interstitial oxygen in low-density amorphous InGaZnO4 (5.24 g/cm³), at a site where it rests at charge 0 as a peroxide ion, with O bonded to Ga at 1.99 Å, In at 2.21 Å, and O bonded to Zn at 2.07 Å, In at 2.25 Å, Zn at 2.29 Å / DFT-HSE06 (remark: a learned potential made the glass; not checked against measurements, and a related check on crystals missed; the RPA puts such levels lower in energy; one site in one model; includes a lasting rearrangement of the glass) / trap depth Ec − Et (0/-2) 1.12 eV